Calculated properties

We ran DFT (PBEsol) on Cd substituting for Al (site 5 of 5) in RuCu4Al10 (R-3m) (10% Cd) and found that its density of states within about 0.4 eV of the Fermi level is 0.344 states/eV per atom.
We ran DFT (PBEsol) on a neutral vacancy on the Ta sublattice (V_Ta) (next to 5 Al, 7 Cu and 4 Ta) in TaCuAl intermetallic (Amm2, orthorhombic) (36-atom supercell) and found that its density of states within about 0.4 eV of the Fermi level is 0.549 states/eV per atom.